Calculated properties

Q: What does HSE06+D3 give for InSb3S2Te4 (#6)?
A: The shortest bond length from In to its first coordination sphere is 2.522 Å and the distance from In to its farthest first-shell neighbor is 3.511 Å.

Task: estimate the DFT (r2SCAN) result for InZnGeAs3 (#8).
Answer: shortest bond length from In to its first coordination sphere 2.619 Å and distance from In to its farthest first-shell neighbor 2.660 Å

Task: estimate the r2SCAN+rVV10 result for ZrIn2Se3 (#11).
Answer: shortest bond length from In to its first coordination sphere 2.946 Å and distance from In to its farthest first-shell neighbor 3.530 Å

Task: estimate the hybrid DFT (HSE06) result for In2SrBa2As4 (#12).
Answer: shortest bond length from In to its first coordination sphere 2.594 Å and distance from In to its farthest first-shell neighbor 2.839 Å

Q: What does DFT-PBEsol give for GaIn2As3 (#12)?
A: The shortest bond length from In to its first coordination sphere is 2.760 Å and the distance from In to its farthest first-shell neighbor is 3.277 Å.

Task: estimate the DFT-PBEsol result for In4Fe3 (#12).
Answer: shortest bond length from In to its first coordination sphere 2.594 Å and distance from In to its farthest first-shell neighbor 2.891 Å

Q: What does DFT (r2SCAN) give for InAlGaPdIr2Ta3 (#6)?
A: The shortest bond length from In to its first coordination sphere is 2.702 Å and the distance from In to its farthest first-shell neighbor is 3.013 Å.

Q: What does DFT (r2SCAN) give for AlIn3NAs3 (#156) (biaxial ε∥ = -1.2%, (0001) plane) (remark: doubtful: the k-mesh, or the interpolation on it, may be too coarse)?
A: The shortest bond length from In to its first coordination sphere is 2.161 Å.